{"formula": "C23H22BrN3O3", "sg": "P1", "xc": "r2SCAN+rVV10", "n-type DOS effective mass [mₑ]": 21, "effective DOS Nc (T = 300 K) [per cm³]": 2.3e+21, "energy separation between the two lowest conduction bands [eV]": 0.55, "hole effective mass mp* [mₑ]": 17, "hole density-of-states effective mass [mₑ]": 8.4, "valence band effective density of states Nv at room temperature [per cm³]": 6.1e+20}
{"formula": "CsTlHg2F8", "sg": "P2/m", "xc": "r2SCAN", "n-type DOS effective mass [mₑ]": 0.80, "effective DOS Nc (T = 300 K) [per cm³]": 1.8e+19, "energy separation between the two lowest conduction bands [eV]": 2.02, "hole effective mass mp* [mₑ]": 3.4, "hole density-of-states effective mass [mₑ]": 4.0, "valence band effective density of states Nv at room temperature [per cm³]": 2e+20}